Within transition-state theory on HSE06-D3(BJ)//r2SCAN+rVV10, TiI4 adsorbed on a full inhibitor layer of (dimethylamino)trimethylsilane (bound by SiMe3(NMe2) + H* → SiC3H9* + C2H7N; 2.8 per nm²) on OH-terminated amorphous SiO2 (4.1 OH nm⁻²) (1.45 nm² surface unit cell) (remark: not checked against measurements; one patch of a glass that a learned potential made; the slab has a lower form; with estimated vibrations) is found to have a lg(k_des/s⁻¹), molecular desorption, T = 250 °C of 12.0.
Within transition-state theory on r2SCAN+rVV10, HfCl4 adsorbed on a full inhibitor layer of 3-hexyne (bound by hexyne + H* → C6H11*; 3.1 per nm²) on TiN(111), with a full layer of O in the places of the next N, and H on one O in three (1.62 nm² cell) (remark: not checked against measurements; with estimated vibrations) is found to have a lg(k_des/s⁻¹), molecular desorption, T = 150 °C of 12.6.